{"formula": "monoclinic In4SSe3", "sg": "Cm, monoclinic", "xc": "HSE06@PBE", "calculated energy band gap [eV]": 1.1}
{"formula": "TiVO4", "sg": "Cmmm", "xc": "PBEsol", "calculated energy band gap [eV]": 0.0}
{"formula": "monoclinic CoFe2Ni", "sg": "Cm, monoclinic", "case": "(010) slab, 3.8 Å thick layer", "xc": "PBE", "calculated energy band gap [eV]": 0.0}
{"formula": "CdHgTe2", "sg": "Pmc21", "case": "(110) surface, 8.0 Å film", "xc": "HSE06", "calculated energy band gap [eV]": 1.7}
{"formula": "monoclinic AsGaInP", "sg": "Pm, monoclinic", "xc": "HSE06@PBE", "calculated energy band gap [eV]": 1.2}
{"formula": "monoclinic As2Se3", "sg": "P21/c, monoclinic", "xc": "r²SCAN+D3(BJ)", "calculated energy band gap [eV]": 1.2, "measured": "optical gap 2.0 eV (monoclinic, single crystal, 10 K, direct-transition fit to absorption edge)"}
{"formula": "claudetite (As2O3)", "case": "isolated sheet, 2 monolayers", "xc": "HSE06@PBE", "calculated energy band gap [eV]": 5.2, "measured": "bulk As2O3 (monoclinic, P21/c): band gap 4.0 eV"}
{"formula": "rhombohedral F6RbSb", "sg": "R-3, rhombohedral", "case": "(11-20) slab, 7.7 Å thick layer", "xc": "r2SCAN", "calculated energy band gap [eV]": 6.4}